First-principles data

triclinic C14H10BrMnN2O3S [No. 2] by r2SCAN+rVV10 → mean Bader charge (Br) -0.60 e
tetragonal Au1 In2 La3 [No. 123] by r2SCAN → width of hyperbolic range 0.00 eV, mean interband ε2 from 800 to 2500 nm 34
monoclinic Cu1 Gd1 S2 [No. 14] by r2SCAN → distance to the next valence band of its spin 0.02 eV
monoclinic Ag1 N2 Na1 O6 [No. 15] by r2SCAN → electron mass (at 6° from [101]) 1.2 m_e, electron mass (along b) 1.6 m_e, electron mass (at 21° from c) 5.6 m_e
trigonal Ba3 In2 Mo1 O9 [No. 164] by r2SCAN shifted to the HSE06 gap → onset of direct absorption at 1 per μm 3.10 eV, calculated onset above band gap 0.09 eV, onset of direct absorption at 10 per μm 4.00 eV, direct absorption at 589 nm 0.00 per μm, efficiency of an ideal solar cell 0.5 μm thick by direct absorption 3.2 %
tetragonal Al4 Ga3 Mg1 Sr2 [No. 115] by r2SCAN → mean Bader charge (Sr) 1.33 e, mean Bader charge (Mg) 1.42 e, mean Bader charge (Ga) -1.72 e, mean Bader charge (Al) 0.27 e
tetragonal Ba5 In4 Mg1 [No. 123] by r2SCAN → formation energy -0.43 eV/atom
triclinic I2 Pd1 S6 [No. 2] by r2SCAN+rVV10 → formation energy -0.07 eV/atom